Simulation summary

According to r²SCAN + T-matrix and Boltzmann transport, interstitial P in 4H-SiC (P63mc) (4H polytype, charge +1, no free-carrier scattering, averaged over directions) (remark: this method missed its lab check on dopants that give free carriers; the defect's scattering is probably a little low) has a kL (300 K, defect conc. 1e17 cm⁻³) of 427 W/(m·K), a kL (300 K, defect conc. 1e18 cm⁻³) of 409 W/(m·K), a κL at room temperature with 1 × 10¹⁹ defects/cm³ of 314 W/(m·K) and a lattice heat conductivity for 1 × 10²⁰ defects per cubic centimetre at room temperature of 157 W/(m·K).